Calculated properties

At the DFT-HSE06 level, a Br_Se center (next to 3 Ba, 1 Ca and 2 Sn) in Ba₂CaSnSe₄ (P2/m) (1 in 16) shows a computed widest gap near the Fermi level of 2.120 eV and a computed gap between filled and empty levels of 0.000 eV.
According to LDA+U, a (001)-oriented surface of Ca₂ZnO₃ (Immm) (14.5 Å film) has an electron affinity of 1.64 eV.
At the DFT-PBEsol level, Cd substituting for Sn in Nb6FeSn2 (P31m) (1 in 6) shows a density of states within about 0.4 eV of the Fermi level of 0.851 states/eV per atom.
At the MS0 level, a (110)-oriented surface of Ba₂SrMg (P4/mmm) (12.2 Å film) (remark: doubtful) shows a density of states within about 0.2 eV of the Fermi level of 1.180 states/eV per atom.
According to DFT (LDA), a Sr_Ca center (next to 3 Ir and 10 Sn) in Ca₂RuIrSn₄ (Amm2) (1 in 8) (remark: doubtful: it includes the strain energy of another functional's geometry) has a substitution energy of 0.19 eV.
At the HISS level, a (10-10)-oriented surface of Pt₂Pd₇ (P-62m) (19.7 Å film) shows a work function of 5.59 eV.
At the DFT-r2SCAN level, a (11-20)-oriented surface of Bi₂SbTe (R-3m) (11.5 Å film) shows a computed band gap of 0.00 eV.
At the DFT-r2SCAN level, a (10-10) film of Y3RhGa3Sn2 (about 12 Å thick (on the ordered crystal's own axes), with Pb for the outermost Sn) shows a work function of 3.45 eV.
At the MACE-MPA-0 (machine-learned potential) level, a Ca_Sr⁰ center in Sr₂CaSbBr₃ (P4/mmm) (28-atom cell, from the pure elements) shows a formation energy of 0.14 eV.
According to DFT-r2SCAN, a v_Hg⁰ center in CsRbHgSn (Amm2) (32-atom cell) has a mean outward shift of the defect site's first shell of neighbours of -1.196 Å and a largest shift of a host atom of 1.324 Å.
According to DFT-r2SCAN, the (11-20) surface of Co2AgCu (R-3m) (6.5 Å film) has a computed band gap of 0.00 eV.
According to DFT-HSE06, the (110) surface of Fe2GeSi (P4/mmm) (7.9 Å film) (remark: doubtful: it includes the strain energy of another functional's geometry) has a surface energy of 1.73 J/m2.
According to DFT-r2SCAN, BaCaPt₃Cu (R3m) has a density of states within about 0.4 eV of the Fermi level of 0.439 states/eV per atom, a shear modulus (Hill average) of 39.64 GPa, a Young's modulus (Hill average) of 106.2 GPa, an energy of mixing from Ca2Pt3Cu and Ba2Pt3Cu in the R-3m structure of 43.32 meV/atom, a Poisson's ratio (Hill average) of 0.339 and a longitudinal speed of sound in a polycrystal of 3.726 km/s.
At the DFT (LDA) level, SrCaCdP₂ (Cmc2₁) shows a computed band gap of 0.96 eV.
According to DFT-r2SCAN, a (010)-oriented surface of InGa₄As₄Sb (Cm) (4.1 Å film) has an ionization potential of 5.34 eV.
At the DFT-r2SCAN level, a (001)-oriented surface of Ba₅P₄ (Cmce) (8.3 Å film) shows an ionization potential of 2.15 eV.
According to DFT-r2SCAN, Ba₂AuP (Fm-3m) has an electron effective mass of 0.17 m_e.
According to DFT-HSE06, a (100)-oriented surface of Y₅SnS₄ (I4/m) (13.3 Å film) has a work function of 2.70 eV.
At the DFT-HSE06 level, a (110)-oriented surface of Ti₂Ni (I4/mmm) (12.6 Å film) shows a work function of 3.88 eV.
According to vdW-DF-cx, a Se_P center in As₅P (Aem2) (1 in 6) (remark: doubtful: it includes the strain energy of another functional's geometry) has a substitution energy of 0.13 eV.
At the DFT-HSE06 level, P substituting for C (next to 3 Hf and 3 Ti) in TiHf2C2N (P3m1) (1 in 8) shows a substitution energy of 1.03 eV.
At the DFT-r2SCAN level, Bi substituting for Te in K3TeH (Pm-3m) (1 in 8) (remark: doubtful: differences from other cells or methods may come from unequal k-meshes, smearings or other settings) shows a largest spin moment on one atom of 0.633 μB.
At the DFT-HSE06 level, Be substituting for Ga (2-fold site) in FeGa3 (P42/mnm) (1 in 24) (remark: doubtful: it includes the strain energy of another functional's geometry) shows a substitution energy of 1.37 eV.
According to DFT-r2SCAN, Zn3Mo2O9 (P21/m) has a formation energy of -1.92 eV/atom.
At the vdW-DF2 level, an Au_Y⁰ center in Ca₂YAu₃ (Cmmm) (24-atom cell) shows a density of states within about 0.4 eV of the Fermi level of 0.610 states/eV per atom.
According to DFT-HSE06, a v_Te⁰ center in Ti₃Te (Pm-3n) (32-atom cell) has a density of states within about 0.4 eV of the Fermi level of 0.973 states/eV per atom.
According to DFT-r2SCAN, a neutral H interstitial in CsKPdH4 (I-4m2) (56-atom cell, from the pure elements) has a formation energy of 0.78 eV.
According to DFT-r2SCAN, TiMoB4 (P6/mmm) has a lattice constant a of 3.042 Å and a lattice constant c of 6.423 Å.
According to DFT-r2SCAN, VMoSb₄ (Cm) has a lattice constant a of 10.06 Å, a lattice constant b of 3.624 Å and a lattice constant c of 8.108 Å.
According to DFT-HSE06, Zn substituting for Cu (4-fold site) in Sr3Cu9Al2 (C2/m) (1 in 18) has a density of states within about 0.4 eV of the Fermi level of 0.374 states/eV per atom.
At the DD-r²SCANH level, a S_Br center (site 1 of 2) in CsYIn₂Br₆ (R3) (1 in 18) shows a computed widest gap near the Fermi level of 1.853 eV, a computed gap between filled and empty levels of 1.842 eV, a net spin moment of the cell of 1 μB and a largest spin moment on one atom of 0.272 μB.
At the DFT-r2SCAN level, Ta3V3Si2 (R32) shows a bulk modulus of 202 GPa.